Computed values

According to mBEEF, ZrSiGe [Pm] has a density of states within about 0.4 eV of the Fermi level of 0.284 states/eV per atom and an energy of mixing from ZrSi2 and ZrGe2 in the Cmcm structure of 24.27 meV/atom.
At the PBEsol level, MnFe6Pt2Ni [P4mm] (remark: doubtful) shows a density of states within about 0.4 eV of the Fermi level of 1.033 states/eV per atom, a spin polarisation near the Fermi level of -22.16 %, a shear modulus (Hill average) of 92.37 GPa, a Young's modulus (Hill average) of 242.0 GPa, an elastic constant C11 of 378.5 GPa and an elastic constant C12 of 98.61 GPa.
At the PBEsol level, a neutral Ag vacancy (site 5 of 7) in PtPdAg14 [Amm2] (32-atom simulation cell) shows a density of states within about 0.4 eV of the Fermi level of 0.323 states/eV per atom.
According to r2SCAN, TiPt8 [I4/mmm] has a density of states within about 0.4 eV of the Fermi level of 0.797 states/eV per atom.
According to r2SCAN, Ta2Se [P4/nmm] has a density of states within about 0.4 eV of the Fermi level of 0.555 states/eV per atom.
At the PBEsol level, Nb incorporated on the Ta sublattice (8-fold site) in Ta3Ru4Al [R-3m] (site fraction 1/12) shows a density of states within about 0.4 eV of the Fermi level of 0.774 states/eV per atom.
At the LDA level, neutral Pd on the Sc site (4-fold site) in Sc6PdSi2 [P31m] (27-atom simulation cell) shows a density of states within about 0.4 eV of the Fermi level of 1.156 states/eV per atom.
According to r2SCAN, Sr2In7Ge [P-4m2] has a density of states within about 0.4 eV of the Fermi level of 0.298 states/eV per atom.
According to PBEsol, a neutral Ca vacancy (next to 3 Al and 4 Si) in Ca4Al3Si [Pmm2] (32-atom simulation cell) has a density of states within about 0.4 eV of the Fermi level of 0.626 states/eV per atom.
At the r²SCAN+rVV10 level, CrNi14Cu [P4/mmm] shows a density of states within about 0.4 eV of the Fermi level of 1.157 states/eV per atom, a spin polarisation near the Fermi level of -47.30 % and a largest spin moment on one atom of 2.618 μB.
According to r2SCAN, neutral Fe on the Ga site in Fe6Ga2B [P31m] (27-atom simulation cell) has a density of states within about 0.4 eV of the Fermi level of 0.496 states/eV per atom, a spin polarisation near the Fermi level of -48.86 %, a net spin moment of the cell of 48.31 μB and a largest spin moment on one atom of 2.998 μB.
At the r2SCAN level, Au4Cu2Zn3 [C2/m] shows a density of states within about 0.4 eV of the Fermi level of 0.262 states/eV per atom, a shear modulus (Hill average) of 27.34 GPa, a Young's modulus (Hill average) of 76.93 GPa, a Poisson's ratio (Hill average) of 0.407, a longitudinal speed of sound in a polycrystal of 3.571 km/s and a transverse speed of sound in a polycrystal of 1.415 km/s.
According to vdW-DF3-opt1, Sc3InS [R-3m] has a density of states within about 0.4 eV of the Fermi level of 0.633 states/eV per atom.
According to PBEsol, Nb substituting for Ga in Ti2GaN [P63/mmc] (1 in 8) has a density of states within about 0.4 eV of the Fermi level of 0.502 states/eV per atom.
At the LDA level, a neutral Sn vacancy (site 5 of 7) in SnGe [R3m] (42-atom simulation cell) shows a density of states within about 0.4 eV of the Fermi level of 0.223 states/eV per atom.
According to r2SCAN, Fe5PtPd4 [P4/mmm] has a density of states within about 0.4 eV of the Fermi level of 0.638 states/eV per atom, a spin polarisation near the Fermi level of -61.20 % and a largest spin moment on one atom of 3.279 μB.